Simulation summary

Compound  Symmetry  System  Functional  Remark  ΔE_f [eV]
cubic Ba₆HfO₈  #225  neutral point defect Vac_Ba, 30-atom supercell, referenced to the pure elements  r²SCAN  -  7.38
Y3RuAl3Sn2  P31m  neutral Sn vacancy, 27-atom cell, from the pure elements  r²SCAN+rVV10+SOC  doubtful: it includes the strain energy of another functional's geometry  2.70
tetragonal Au₂BaO₂  #141  neutral point defect Vac_Au, 30-atom supercell, referenced to the pure elements  r²SCAN+SOC  -  0.62
Ir5GaAl4  P4/mmm  neutral Ir vacancy (site 1 of 3), 40-atom cell, from the pure elements  rMS-RPBEl  doubtful: it includes the strain energy of another functional's geometry  1.59